First-principles data

Task: estimate the r2SCAN result for CoSbS (Pbca).
Answer: magnitude of CQ(Sb) 487 MHz, highest zero-field quadrupole resonance frequency of the Sb nuclei 145 MHz, electric field gradient Vzz at S 5.30 ×10²¹ V/m², S-site field-gradient asymmetry parameter 0.41, magnitude of CQ(S) 8.90 MHz and highest zero-field quadrupole resonance frequency of the S nuclei 4.57 MHz

Q: What does r2SCAN give for Sc₄CPSe₂ (No. 10)?
A: The real part of the dielectric function at 633 nm is 13 and the absorptive part ε2 of the complex permittivity for 633 nm light is 7.3.